First-principles data

Formula	Symmetry	Method	Mean atomic volume [Å³/atom]
BaAg2GaSn	Imm2	r2SCAN+SOC	25.1